We ran PBEsol on HSE06 geometries on the point defect Cr_Ga in wurtzite GaN (P6_3mc, no. 186) (charge 0, spin 3/2, about C1 symmetry, nucleus: Ga with 4 N at 1.94 to 1.95 Å, 3.21 Å from the atom with the most spin) (remark: the isotropic part lacks core polarization) and found that its isotropic hf interaction constant a of ⁶⁹Ga is 50.5 MHz and its b(⁶⁹Ga) (axial hf term, A∥ = a + 2b) is 1.47 MHz.